Task: estimate the r2SCAN+U shifted to the HSE06 gap result for MnSmTeO6 [Cc].
Answer: refractive index extrapolated to infinite wavelength 1.94, high-frequency dielectric constant ε∞ 3.78, refractive index at 589 nm 1.99, Δn(λ → ∞) 0.115, birefringence value (Δn) at λ = 589 nm 0.135 and Abbe number 22

Q: What does r2SCAN shifted to the HSE06 gap with spin–orbit coupling give for Bi2LaLi3S6 [C2/m]?
A: The refractive index extrapolated to infinite wavelength is 2.87, the high-frequency dielectric constant ε∞ is 8.21, the refractive index at 589 nm is 3.33, the Δn(λ → ∞) is 0.154, the birefringence value (Δn) at λ = 589 nm is 0.266 and the lowest photon energy with direct absorption coefficient α_dir ≥ 1 μm⁻¹ is 2.35 eV.

Task: estimate the r2SCAN shifted to the HSE06 gap result for SrBe2N2 [I4/mcm].
Answer: refractive index extrapolated to infinite wavelength 2.10, high-frequency dielectric constant ε∞ 4.40, refractive index at 589 nm 2.17, Δn(λ → ∞) 0.070, birefringence value (Δn) at λ = 589 nm 0.080 and Abbe number 20

Q: What does r2SCAN+U shifted to the HSE06 gap give for KMnP2O8 [P-1]?
A: The refractive index extrapolated to infinite wavelength is 2.56, the high-frequency dielectric constant ε∞ is 6.57, the Δn(λ → ∞) is 1.381, the birefringence value (Δn) at λ = 589 nm is 1.530, the lowest photon energy with direct absorption coefficient α_dir ≥ 1 μm⁻¹ is 1.09 eV and the calculated optical absorption onset relative to Eg is 0.06 eV.

Q: What does r2SCAN+rVV10 shifted to the HSE06 gap give for TiKCsSe3 [C2/m]?
A: The refractive index extrapolated to infinite wavelength is 2.15, the high-frequency dielectric constant ε∞ is 4.62, the refractive index at 589 nm is 2.40, the Δn(λ → ∞) is 0.215, the birefringence value (Δn) at λ = 589 nm is 0.246 and the lowest photon energy with direct absorption coefficient α_dir ≥ 1 μm⁻¹ is 2.18 eV.

Task: estimate the r2SCAN shifted to the HSE06 gap result for Cu2Ra3H8 [R-3m].
Answer: refractive index extrapolated to infinite wavelength 2.24, high-frequency dielectric constant ε∞ 5.01, refractive index at 589 nm 2.40, Δn(λ → ∞) 0.007, birefringence value (Δn) at λ = 589 nm 0.014 and Abbe number 9.1

Q: What does r2SCAN shifted to the HSE06 gap give for BOYS [R-3]?
A: The refractive index extrapolated to infinite wavelength is 1.71, the high-frequency dielectric constant ε∞ is 2.93, the refractive index at 589 nm is 1.73, the Δn(λ → ∞) is 0.013, the birefringence value (Δn) at λ = 589 nm is 0.013 and the Abbe number is 62.

Task: estimate the r2SCAN+rVV10 shifted to the HSE06 gap result for CrH16C8O2Br2 [P-1].
Answer: refractive index extrapolated to infinite wavelength 1.67, high-frequency dielectric constant ε∞ 2.80, refractive index at 589 nm 1.69, Δn(λ → ∞) 0.060, birefringence value (Δn) at λ = 589 nm 0.068 and Abbe number 48

Q: What does r2SCAN shifted to the HSE06 gap give for AgRbGeF6 [P312]?
A: The refractive index extrapolated to infinite wavelength is 1.41, the high-frequency dielectric constant ε∞ is 1.99, the refractive index at 589 nm is 1.42, the Δn(λ → ∞) is 0.008, the birefringence value (Δn) at λ = 589 nm is 0.009 and the Abbe number is 84.

Q: What does r2SCAN+U shifted to the HSE06 gap give for NbNi2BO6 [Pnma]?
A: The refractive index extrapolated to infinite wavelength is 2.08, the high-frequency dielectric constant ε∞ is 4.34, the refractive index at 589 nm is 2.14, the Δn(λ → ∞) is 0.133, the birefringence value (Δn) at λ = 589 nm is 0.151 and the Abbe number is 28.

Q: What does r2SCAN+rVV10 shifted to the HSE06 gap give for C13H8ClNO4 [Cc]?
A: The refractive index extrapolated to infinite wavelength is 1.79, the high-frequency dielectric constant ε∞ is 3.19, the refractive index at 589 nm is 1.84, the Δn(λ → ∞) is 0.295, the birefringence value (Δn) at λ = 589 nm is 0.338 and the Abbe number is 18.

Q: What does r2SCAN shifted to the HSE06 gap give for strontium vanadate chlorapatite (Sr5V3O12Cl)?
A: The refractive index extrapolated to infinite wavelength is 1.88, the high-frequency dielectric constant ε∞ is 3.52, the refractive index at 589 nm is 1.91, the Δn(λ → ∞) is 0.003, the birefringence value (Δn) at λ = 589 nm is 0.002 and the Abbe number is 34.

Q: What does r2SCAN+rVV10 shifted to the HSE06 gap give for Np2O2IBr [P4mm]?
A: The refractive index extrapolated to infinite wavelength is 2.24, the high-frequency dielectric constant ε∞ is 5.01, the refractive index at 589 nm is 2.37, the Δn(λ → ∞) is 0.140, the birefringence value (Δn) at λ = 589 nm is 0.191 and the lowest photon energy with direct absorption coefficient α_dir ≥ 1 μm⁻¹ is 2.73 eV.

Task: estimate the r2SCAN+rVV10 shifted to the HSE06 gap result for NpOBr4 [I4/m].
Answer: refractive index extrapolated to infinite wavelength 2.39, high-frequency dielectric constant ε∞ 5.70, refractive index at 589 nm 3.34, Δn(λ → ∞) 0.407, birefringence value (Δn) at λ = 589 nm 1.303 and lowest photon energy with direct absorption coefficient α_dir ≥ 1 μm⁻¹ 1.97 eV

Q: What does r2SCAN+rVV10 shifted to the HSE06 gap give for Cs3Er3US8 [R-3m]?
A: The refractive index extrapolated to infinite wavelength is 2.06, the high-frequency dielectric constant ε∞ is 4.26, the refractive index at 589 nm is 2.14, the Δn(λ → ∞) is 0.101, the birefringence value (Δn) at λ = 589 nm is 0.133 and the lowest photon energy with direct absorption coefficient α_dir ≥ 1 μm⁻¹ is 2.64 eV.

Task: estimate the r2SCAN+rVV10 shifted to the HSE06 gap result for Rb3SmTb2Te6 [C2/m].
Answer: refractive index extrapolated to infinite wavelength 2.48, high-frequency dielectric constant ε∞ 6.14, refractive index at 589 nm 2.78, Δn(λ → ∞) 0.160, birefringence value (Δn) at λ = 589 nm 0.292 and lowest photon energy with direct absorption coefficient α_dir ≥ 1 μm⁻¹ 2.80 eV